Computed values

Task: estimate the r2SCAN result for Zn$_5$Rh (space group Cmmm).
Answer: ħω_p 6.63 eV, Fermi velocity v$_F$ (rms) 9.16 ×10⁵ m/s, figure of merit ρ$_{0λ}$ 10.5 ×10⁻¹⁶ Ω m², lowest plasma frequency ω$_p$ 5.83 eV, largest intraband plasma frequency 7.73 eV and electrical resistivity times electron mean free path (ρ·λ) for transport along the best axis 7.95 ×10⁻¹⁶ Ω m²

Task: estimate the r2SCAN result for BeCdS$_2$ (space group I$\bar{4}$2d).
Answer: mean Cd Bader volume 19.2 Å³, mean Be Bader volume 2.0 Å³ and mean S Bader volume 27.4 Å³

Task: estimate the r²SCAN+rVV10 result for palladium dioxide (PdO$_2$) (space group P6$_3$mc).
Answer: electron DOS mass m$_{de}$ 2.8 mₑ, CB effective density of states at 300 K 1.2e+20 cm^-3, ΔE to next CB 0.67 eV, m$_h$* 4.2 mₑ, valence-band density-of-states effective mass 14 mₑ and effective DOS N$_v$ (T = 300 K) 1.3e+21 cm^-3

Task: estimate the r2SCAN result for Ga$_3$Co$_2$Mn (space group P4/mmm).
Answer: shear modulus of elasticity 64.1 GPa, modulus of elasticity in tension 165 GPa, Poisson's ratio 0.29, theoretical density 8.52 g cm⁻³, incompressibility K 129 GPa and universal anisotropy 2.9

Task: estimate the r2SCAN result for PrRh6Ge4 (space group #187).
Answer: stiffness coefficient c$_{11}$ 300 GPa, stiffness coefficient c$_{12}$ 129 GPa, stiffness coefficient c$_{13}$ 150 GPa, stiffness coefficient c$_{33}$ 275 GPa and stiffness coefficient c$_{44}$ 95.8 GPa

Q: What does r2SCAN give for SnPt$_6$Te$_2$ (space group I4mm)?
A: The ħω_p is 2.85 eV, the Fermi velocity v$_F$ (rms) is 4.35 ×10⁵ m/s, the figure of merit ρ$_{0λ}$ is 27.9 ×10⁻¹⁶ Ω m², the lowest plasma frequency ω$_p$ is 1.19 eV, the largest intraband plasma frequency is 3.39 eV and the electrical resistivity times electron mean free path (ρ·λ) for transport along the best axis is 20.0 ×10⁻¹⁶ Ω m².

Q: What does r2SCAN give for Cu$_2$CaBaAs$_2$ (space group P$\bar{3}$m1)?
A: The number of electrons in occupied 4p states per As atom is 4.7 and the occupied As 4p band center relative to the Fermi level is -3.09 eV.

Q: What does r²SCAN+rVV10 give for La6P2SeS3 (space group C2/m)?
A: The real part ε$_1$ of the complex permittivity for 633 nm light is 1.5 and the imaginary part of the dielectric constant at a wavelength of 633 nm is 1.3.

Task: estimate the r2SCAN result for NiSiAsP$_2$ (space group Cm).
Answer: EFG V$_{zz}$ (As) -12.5 ×10²¹ V/m², As-site field-gradient asymmetry parameter 0.64, absolute value of eQV_zz/h at the arsenic nucleus 93.8 MHz and position of the highest-frequency peak in the arsenic NQR spectrum 50.0 MHz

Q: What does r²SCAN+U give for URbCl$_5$ (space group C2/c)?
A: The U-projected spin moment magnitude from a calculation with spin-orbit coupling is 1.73 μB.

Task: estimate the r²SCAN shifted to the HSE06 gap result for Ba$_2$H$_2$BrCl (space group P4mm).
Answer: lowest photon energy with direct absorption coefficient α$_{dir}$ ≥ 1 μm⁻¹ 5.03 eV, calculated absorption edge offset above E$_g$ 0.67 eV, lowest photon energy with direct absorption coefficient α$_{dir}$ ≥ 10 μm⁻¹ 5.80 eV, coefficient of direct absorption for 589 nm light 0.00 per μm and ideal solar cell efficiency for a 0.5 μm thick absorber with direct absorption only 0.0 %

Task: estimate the r²SCAN+rVV10 result for NbInOCl$_4$ (space group C2).
Answer: average Bader charge of In 0.86 e, average Bader charge of Nb 2.58 e, average Bader charge of O -1.05 e and average Bader charge of Cl -0.60 e